Calculated properties

r²SCAN gives ruthenium substituted on the Al sublattice at the symmetric (101)[010] tilt grain boundary in θ-CuAl2 (1.08 solute atoms per nm²) (remark: a lower structure of the clean boundary exists) a minimum Ru-Al distance of 2.41 angstrom, a minimum Ru-Cu distance of 2.57 angstrom, a Bader-analysis charge state of the ruthenium solute (negative = electrons gained) of -2.85 e and a solute-induced expansion normal to the boundary (relative to the clean boundary) of 0.06 angstrom.